## trigonal GaAl5N3P3 [P3m1]
r2SCANh results
remark: doubtful: the cell isn't fully relaxed
computed maximum gap around the Fermi energy: 0.378 eV
computed energy of the lowest unoccupied state relative to the highest occupied state: 0.378 eV

## rhombohedral CaMgSc4O8 [R3m], zirconium dopant on a scandium site (ZrSc) (4-fold site), 1 in every 16 substituted
DFT-HSE06 results
computed maximum gap around the Fermi energy: 5.500 eV
computed energy of the lowest unoccupied state relative to the highest occupied state: 0.000 eV